tetragonal germania, yttrium substitutional on germanium (YGe), charge 0, spin 1/2, about Cs symmetry, nucleus: O with 2 Ge at 1.93 to 1.96 Å and 1 Y at 2.30 Å, with the most spin by HSE06 hybrid DFT → principal ¹⁷O hyperfine value (smallest in size) 67.5 MHz, principal ¹⁷O hyperfine value (middle in size) 70.6 MHz, principal ¹⁷O hyperfine value (largest in size) -293 MHz, core-polarization part of the isotropic ¹⁷O hyperfine coupling 102 MHz
Nb2O5 (amorphous), reaction Nb-O + H2S → Nb-SH + H-O of one molecule with one Nb-O bond, at one Nb–O–Nb linkage of 109°, 1.83 Å breaking bond selected for a low-energy final state, target Nb bonded to 5 O, leaving O to 2 Nb by PBE0-D3(BJ) on r2SCAN+rVV10 geometries (remark: the same calculation in r2SCAN+rVV10 missed its lab check on reaction energies; a learned potential made the glass; other bonds change too; the search is unsure in glasses with a metal; the attacked bond doesn't fully break) → reaction energy (from the free gas and the empty glass, negative if favourable) -0.68 eV
anatase TiO2:Nd,H (1 Nd replacing Ti, 1 interstitial H, 16-formula-unit cell), lowest in energy of the configurations tested, no applied stress, space group Pm by r2SCAN+rVV10 (remark: not checked against measurements) → mean bond length of Ti 1.939 Å, effective coordination number of Ti 5.7, mean bond length of Nd 2.296 Å, effective coordination number of Nd 5.9, mean bond length of H 0.971 Å, effective coordination number of H 1
amorphous InGaZnO4 of low density (5.53 g/cm³), In atom (neighbours O at 2.09, 2.13, 2.16, 2.23, 2.26 and 2.51 Å; nearest metal Ga at 3.12 Å; 3.73 Å from the defect) at an O vacancy holding one H (charge 0; as H on metal; the missing O was bonded to 1 In, 1 Ga and 1 Zn; nearest metals Ga at 1.7 Å, Zn at 2.2 Å, In at 2.6 Å, Zn at 3.1 Å and Zn at 3.5 Å) by HSE06 on r2SCAN geometries (remark: a learned potential made the glass; this form is never the stable one in HSE06) → net s spin on the atom (in its PAW sphere) 0.002 electrons, net p spin on the atom (in its PAW sphere) 0.000 electrons, net d spin on the atom (in its PAW sphere) 0.000 electrons
m-hafnia, pair made of a carbon substitutional on oxygen and a tantalum substitutional on hafnium (CO–TaHf), charge +2, spin 1/2, on the O site with 3 Hf at a mean 2.08 Å, about C1 symmetry, nucleus: Ta with 6 O at 1.98 to 2.19 Å and 1 C at 2.05 Å, part of the defect, 2.05 Å from the atom with the most spin by DD-PBE0 on HSE06 geometries → net spin on the atom (in its Voronoi cell) 0.049 electrons
adsorbate-free AlAs(001)-c(4×4)β, reaction PH3(g) → PH2* + H* (dissociative adsorption) at the two atoms of one dimer (bare As and bare As), site on the central dimer of its block, 1.28 nm² cell by HSE06-D3(BJ)//r2SCAN+rVV10 (remark: r2SCAN+rVV10 missed its lab check on barriers) → activation barrier (from the adsorbed state) 1.96 eV, transition-state energy (relative to the separated reactants) 1.60 eV, overall barrier (largest rise from any state to a later one) 1.96 eV
amorphous indium gallium zinc oxide with an atomic ratio of In:Ga:Zn = 2:1:3, Ga atom (bonded to 4 O at 1.82 to 1.92 Å), quenched sample no. 7, free of defects by r2SCAN meta-GGA (remark: such values missed their lab check; a learned potential made the glass) → quadrupole coupling C_Q of ⁷¹Ga 21.0 MHz, field-gradient asymmetry η 0.61
Ir (Fm-3m), kink in the step along [011] on the (100) surface, unreconstructed, from the vicinal (29 -5 3) surface with kinks 10.8 Å apart and terraces 9.8 Å wide by RPBE on rescaled PBEsol geometries (remark: the same calculation in r2SCAN+rVV10 missed its lab check) → kink formation energy 239 meV, mean distance between thermal kinks (estimated at 25 °C for independent kinks) 1500 nm, mean distance between thermal kinks (estimated at 200 °C for independent kinks) 48 nm, mean distance between thermal kinks (estimated at 400 °C for independent kinks) 8.7 nm
amorphous indium gallium zinc oxide with an atomic ratio of In:Ga:Zn = 1:2:1, Zn atom (bonded to 4 O at 1.89 to 2.00 Å), quenched sample no. 7, free of defects by r2SCAN meta-GGA (remark: such values missed their lab check; a learned potential made the glass) → quadrupole coupling C_Q of ⁶⁷Zn 38.5 MHz, field-gradient asymmetry η 0.41
substitutionally Zr-doped MgZnO2 (Pmc21, 12.5% of Mg sites, 2.6×10²¹ cm⁻³), ordered alloy, periodic neutral dopants, undoped r2SCAN lattice parameters, site sym. m, w/o SOC by HSE06 on r2SCAN geometries (remark: not checked against measurements; the host is distorted throughout the cell; another form is close in energy, and other methods may prefer it) → mean energy of the Zr d level in the conduction band (above the valence band edge) 7.11 eV, bottom of the Zr d level in the conduction band (above the valence band edge) 6.18 eV, top of the Zr d level in the conduction band (above the valence band edge) 8.75 eV, filling of the Zr d level in the conduction band 0.0 %, share on Zr of the Zr d level in the conduction band 49 %
β-Si3N4(0001) with 6.0 × 10¹⁴ OH/cm² and 6.0 × 10¹⁴ NH/cm², etch step (*N)2(*NH)Si(OH) + HF(g) + NH3(g) → (*N)2SiF(OH)···*NH2 + NH3(g) (HF adding across the Si-N back bond (to *NH), with NH3 as the proton's relay), computational cell spanning 1.50 nm² in the surface plane by HSE06-D3(BJ)//r2SCAN+rVV10 with a ωB97M-V cluster correction (remark: not checked against measurements; a proton is already shared or passed in the adsorbed state; the surface is metastable, as it has a lower form) → co-adsorption energy of both molecules before reaction (negative if bound) -1.32 eV
Pd (Fm-3m), Br trapped at a vacancy by RPBE on rescaled r2SCAN geometries (remark: not checked against measurements; run without spin, though r2SCAN would give the crystal moments; the small cell strains the interstitial, raising its energy) → log10 of the vacancies per host atom needed to trap half of the Br (100 °C) -50.6, log10 of the vacancies per host atom needed to trap half of the Br (400 °C) -28.8, log10 of the vacancies per host atom needed to trap half of the Br (800 °C) -18.8
short-circuited W(110)/Pca2_1-Hf0.5Zr0.5O2(001)/W(110) heterostructure, 8 cation planes thick, ordered alloy, bcc W strained to the oxide's in-plane lattice, abrupt single-domain model, P relative to fluorite (cubic), top W electrode with its interface plane replaced by Ti, P away from the top interface by RPBE on r2SCAN+rVV10 geometries (remark: not checked against measurements) → out-of-plane electric field in the film (negative if it opposes the polarization) 4.7 MV/cm
LaNiO3(001)/wz-GaN(0001)/LaNiO3(001) heterostructure in short circuit with NiO2 electrode termination at both interfaces, 8 cation planes, cubic perovskite LaNiO3 electrodes strained to the film, single domain by r2SCAN+rVV10 (remark: not checked against measurements; an electrode reconstructed; an interface reacted; sensitive to spin) → out-of-plane electric field in the film (negative if it opposes the polarization) -0.4 MV/cm
bare Si(111), with adatoms and rest atoms (2×2), F atom (bonded to Si of the surface) of reacted HF (split into F (on Si) and H (on Si)), coverage 0.65 per nm² by HSE06 ΔSCF on r2SCAN+rVV10 geometries (remark: the real surface's full reconstruction is left out; other products may be lower) → core-level F 1s binding energy (from the vacuum level of the adsorbate-free surface, calibrated to one measured line) 690.49 eV
missing nitrogen atom with 2 added fluorine atoms near the interface of Si3N4 with the polar faces of GaN, interface 2 between GaN (N face, (000-1)) and amorphous Si3N4, 1.4 Å into the Si3N4 by HSE06 hybrid DFT (remark: one site in one model; this method missed its lab check) → isotropic N-14 hyperfine coupling of the atom with the most spin (charge state 0) 35.6 MHz